DFT results

1. conversion of adsorbed Ru(CH$_{2}$CHCH$_{2}$)$_{2}$ and adsorbed oxygen into adsorbed Ru(CH$_{2}$CHCH$_{2}$)(CH$_{2}$CHCH) and adsorbed OH on Ru(0001): rev-vdW-DF2 (remark: this method missed its lab check; a lower path, on which other bonds change too, may exist; the barrier may be far too high, as the path may not begin at the reactant's lowest pose) barrier height from the separately adsorbed reactants 1.65 eV
2. reaction MoCp2* + O* → Mo(cyclo[CCHCHCHCH])(Cp)* + OH* on Mo(111): rev-vdW-DF2 (remark: this method missed its lab check) barrier height from the separately adsorbed reactants 1.11 eV
3. reaction Ru(OH)* + H* → Ru* + H2O* on Ru/Si-terminated CsCl-type RuSi(110): r²SCAN+rVV10//rev-vdW-DF2 (remark: the same calculation in rev-vdW-DF2 missed its lab check; the saddle is only one stage's, and another may be higher; DFT didn't follow the whole path) barrier height from the separately adsorbed reactants 1.11 eV
4. conversion of adsorbed NH$_{3}$ and adsorbed fluorine into adsorbed NH$_{2}$ and adsorbed HF on Rh(211): optB88-vdW//rev-vdW-DF2 (remark: the same calculation in rev-vdW-DF2 missed its lab check; a lower minimum lies just before the saddle) barrier height from the separately adsorbed reactants 0.74 eV
5. reaction Ti(N(CH3)2)2Cl* + AlH(CH3)2Cl* → Ti(N(CH3)2)2(CH3)Cl* + AlH(CH3)Cl* on Al-terminated γ-TiAl(110): optB88-vdW//rev-vdW-DF2 (remark: the same calculation in rev-vdW-DF2 missed its lab check; a bond is so stretched that an adsorbate may be little more than its pieces; a lower path, on which other bonds change too, may exist; the barrier may be far too high, as the path may not begin at the reactant's lowest pose) barrier height from the separately adsorbed reactants 1.34 eV
6. reaction SiH4* + Cl* → SiH3* + HCl* on Mo/Si-terminated tetragonal MoSi2(110): RPBE//rev-vdW-DF2 (remark: the top lies below the separated reactants or products) barrier height from the separately adsorbed reactants 1.10 eV
7. the reaction IrCl3* + Si* → IrCl2* + SiCl* on Ir(111): r²SCAN+rVV10//rev-vdW-DF2 (remark: the same calculation in rev-vdW-DF2 missed its lab check; the barrier may be too low, as DFT didn't follow the whole path; a lower minimum lies just before the saddle) barrier height from the separately adsorbed reactants 0.03 eV
8. conversion of adsorbed CH$_{2}$C(O)CHCO and adsorbed oxygen into adsorbed CHC(O)CHCO and adsorbed OH on Co(0001): rev-vdW-DF2 (remark: this method missed its lab check) barrier height from the separately adsorbed reactants 1.43 eV
9. the reaction ScCl3* + H* → ScCl2* + HCl* on Al/Sc-terminated Al3Sc(111) precovered with 10.3 H per nm², 1.16 nm² cell: optB88-vdW//rev-vdW-DF2 (remark: the same calculation in rev-vdW-DF2 missed its lab check on clean surfaces' barriers; the barrier may be far too high, as the path may not begin at the reactant's lowest pose; the layer rearranges into a higher form than its reference, and a lower one may exist; the saddle is mainly another motion than the bond's breaking) barrier height from the separately adsorbed reactants 2.65 eV
10. HCl* + O* -> OH* + Cl* step on the Cu(111) slab: r²SCAN+rVV10//rev-vdW-DF2 (remark: the same calculation in rev-vdW-DF2 missed its lab check; the top lies below the separated reactants or products) barrier height from the separately adsorbed reactants -0.05 eV
11. surface reaction NH$_{3}$* + O* ⟶ NH$_{2}$* + OH* on the Al/Rh-terminated RhAl(110) slab: r²SCAN+rVV10//rev-vdW-DF2 (remark: the same calculation in rev-vdW-DF2 missed its lab check) barrier height from the separately adsorbed reactants 0.89 eV